First-principles data

Ga<sub>2</sub>InSb<sub>2</sub>As (P3m1) (biaxial ε<sub>∥</sub> = +1%, (11-20) plane) was studied in DFT (PBE), where its near-Fermi-level density of states (DOS, window half-width ≈ 0.2 eV) equals 0.071 states/eV per atom.

Within r2SCAN meta-GGA, Ga4P2AsSb (R3m) is found to have a volume per atom of 22.9 Å³ per atom.